In$_2$Ca$_2$S$_5$ (space group #164) ((0001) biaxial strain, ε = -1.6%) was studied in rVV10, where its cell volume per atom equals 25.1 Å³ per atom.
BeZnB (space group F-43m) was studied in vdW-DF2, where its C$_{44}$ equals 62.86 GPa, its direction-averaged Drude plasma frequency equals 8.166 eV, its orientationally averaged ρλ figure of merit equals 7.223 10⁻¹⁶ Ω m², its Poisson's ratio (Voigt–Reuss–Hill average) equals 0.254, its polycrystalline longitudinal elastic wave velocity v$_l$ equals 6.865 km/s and its S-wave velocity of the polycrystalline material equals 3.940 km/s.
Within PET-MAD-S 1.6 (machine-learned potential), Hf3ZrSi2 (space group Fmm2) is found to have a cell volume per atom of 18.8 Å³ per atom.
ordered ScZn$_2$Al$_{0.5}$Ga$_{1.5}$ (space group #21) was studied in r²SCAN+SOC, where its cell volume per atom equals 16.8 Å³ per atom.
Within r2SCAN, MnCuCaGe$_2$ (space group #119) is found to have a magnetic moment per atom of 0.79 μB/atom.
Within LDA, RbBaSbCl6 (space group P312) (remark: doubtful: it relaxed to a cell whose proportions differ from the given one's by over 8%) is found to have a C$_{13}$ of 14.58 GPa, a C$_{33}$ of 16.08 GPa, a C$_{44}$ of 4.57 GPa, a Poisson's ratio (Voigt–Reuss–Hill average) of 0.389, a polycrystalline longitudinal elastic wave velocity v$_l$ of 2.810 km/s and a S-wave velocity of the polycrystalline material of 1.198 km/s.
Within HSE06, magnesium ditelluride (space group #140) is found to have a DOS within ~0.2 eV of E$_F$ of 0.077 states/eV per atom.
TaTi$_3$C (space group #221) was studied in r²SCAN+D3(BJ)+SOC, where its formation energy from the elements equals -0.33 eV atom⁻¹.
Pb$_3$Sr$_2$BaSe$_6$ (space group #12) was studied in PET-MAD-S 1.6 (machine-learned potential), where its G$_{Hill}$ equals 27.24 GPa, its E$_{VRH}$ equals 68.09 GPa, its highest Γ-point phonon frequency of the simulation cell equals 147.4 1/cm, its Poisson's ratio (Voigt–Reuss–Hill average) equals 0.249, its polycrystalline longitudinal elastic wave velocity v$_l$ equals 3.614 km/s and its S-wave velocity of the polycrystalline material equals 2.088 km/s.
Within LDA, Y$_3$MgO (space group #221) (remark: without LO-TO splitting) is found to have an ω$_{max}$(Γ) of 391 1/cm.
ordered AlP$_{0.25}$As$_{0.75}$ (space group #156) was studied in PBEsol, where its hole conductivity effective mass (directional harmonic mean) equals 0.315 mₑ, its G$_{Hill}$ equals 39.48 GPa, its E$_{VRH}$ equals 100.9 GPa, its C$_{11}$ equals 134.0 GPa and its C$_{12}$ equals 52.85 GPa.
Ag2In2TeSe3 (space group C2) was studied in PBEsol, where its cell volume per atom equals 28.6 Å³ per atom.